Task: estimate the rev-vdW-DF2 result for a Rh₂Si(001) slab (No. 62) (outer planes as cut: Rh/Si/Rh/Rh at depths of 0.0/0.7/0.9/2.0 Å, axes: 5.5 × 3.9 × 7.4 Å) (remark: not checked against measurements).
Answer: specific surface energy 2.39 J/m^2

Q: What does transition-state theory on RPBE//r2SCAN+rVV10 give for the reaction SiH2Cl2(g) → SiHCl2* + H* (dissociative adsorption) at the two atoms of one dimer (bare Ge and bare Ge) on clean Ge(001)-(2×1) surface, εxx = εyy = −3.0% (A = 2.41 nm² per surface cell) (remark: r2SCAN+rVV10 missed its lab check on barriers)?
A: The log10 of the reaction rate per free site in s⁻¹ from the gas at 1 Torr and 300 °C is -6.7, the log10 of the reaction rate per free site in s⁻¹ from the gas at 1 Torr and 400 °C is -5.5 and the log10 of the reaction rate per free site in s⁻¹ from the gas at 1 Torr and 500 °C is -4.5.

Task: estimate the r2SCAN ΔSCF on r2SCAN+rVV10 geometries result for a Si atom (in C6H14NSi; bonded to N and 2 C, and to O of the surface) of the adsorbed product of the step O-H* + SiMe3(NC4H8) → O-SiMe2(NC4H8)* + CH4 on α-cristobalite SiO₂(101) surface with 4.9 single silanol groups per nm² (adsorbate coverage of 0.61 per nm²) (remark: not checked against measurements; the product may have lower forms).
Answer: core-level Si 2p3/2 binding-energy shift (relative to Si bonded to N and 3 C in gaseous SiMe3(NC4H8)) 1.28 eV, initial-state part of the Si 2p3/2 shift (relative to Si bonded to N and 3 C in gaseous SiMe3(NC4H8)) 1.72 eV and final-state (screening) part of the Si 2p3/2 shift (relative to Si bonded to N and 3 C in gaseous SiMe3(NC4H8)) -0.44 eV

Q: What does harmonic transition-state theory on optB88-vdW//rev-vdW-DF2 give for the reaction Ru(C2H5)Cp(CO)2* → Ru(C2H5)(CO)2* + (Cp)* on Ru(10-15) (remark: the same calculation in rev-vdW-DF2 missed its lab check on barriers; an earlier saddle may be higher; only an estimate, as no saddle converged)?
A: The lg(k_fwd/s⁻¹) at 200 °C is 7.5, the lg(k_fwd/s⁻¹) at 300 °C is 8.6, the lg(k_fwd/s⁻¹) at 400 °C is 9.3, the log10 of the reverse rate constant in s⁻¹ at 300 °C, per site at unit coverages is -9.2 and the log10 of the reaction probability per gas-surface collision at 300 °C is 0.0.